matlockite-type BiOBr by rev-vdW-DF2 → calculated energy gap 2.12 eV [measured: band gap = 2.7 eV (matlockite, indirect, approximate value)]
NaCl-type YS, S-site Se, with 6.25% selenium by r2SCAN → average DOS within approximately ±0.4 eV of the Fermi level 0.455 states/eV per atom
HfGe$_4$SiN$_8$ in R3m, neutral missing N atom (next to 4 Ge), pure-element reservoirs, 28-atom supercell by HSE06 (remark: doubtful: it includes the strain energy of another functional's geometry) → formation energy 3.01 eV
Cu6InO8 in Fm-3m, Pb substituting for In, 1 in 4 by AM05 → average DOS within approximately ±0.4 eV of the Fermi level 0.450 states/eV per atom
HfTiS$_2$Se$_2$ in P2/m by r2SCAN+D3(BJ) → lattice parameter a 5.984 Å, cell parameter along the b axis 3.582 Å, c-axis length 6.203 Å, crystal density 5.601 g/cm3, mean nearest-neighbour distance 2.502 Å, average distance d$_{avg}$ from Hf to the 6 nearest atoms 2.600 Å
MgZr$_4$Cu in P4/mmm, neutral antisite Zr on the Cu sublattice, 24-site supercell by r2SCAN → average DOS within approximately ±0.4 eV of the Fermi level 0.956 states/eV per atom
Au$_3$Zn in P$\bar{6}$m2, (11$\bar{2}$0) facet, 8.7 Å slab by PBEsol → calculated energy gap 0.00 eV
Hf$_2$S$_3$Se in Pm, sheet, 1 monolayer by GAM → m$_e$* 0.44 m₀
Mg$_2$SnGeO$_6$ in C2/m by vdW-DF2 → mean atomic volume 10.9 Å³/atom
TiVCrMn in P4mm by SevenNet-0 (machine-learned potential) → C$_{11}$ 217.4 GPa, C$_{12}$ 80.51 GPa, C$_{13}$ 82.47 GPa, C$_{33}$ 232.3 GPa, C$_{44}$ -805.6 GPa
Cd8Te3Se4S in P3m1 by Stillinger-Weber (force field) → compression modulus 49 GPa
CoPtPdNi in I$\bar{4}$m2, (100) facet, 7.5 Å slab by vdW-DF-cx (remark: doubtful: it includes the strain energy of another functional's geometry) → surface energy σ 2.57 J/m^2
Ni$_3$Pd$_3$C$_2$ in C2 by LDA → average DOS within approximately ±0.4 eV of the Fermi level 0.522 states/eV per atom
In3Se2S2 in C2/m, (001) surface, 13.3 Å film by PBEsol → work function 4.63 eV
YTi$_2$Rh$_2$ in I4/mmm, neutral antisite Ti on the Rh sublattice, 25-site supercell by HSE12 → average DOS within approximately ±0.4 eV of the Fermi level 0.658 states/eV per atom
Mg$_3$Pt$_7$ in C2/m, (100) facet, 20.8 Å slab by HSE06 → calculated energy gap 0.00 eV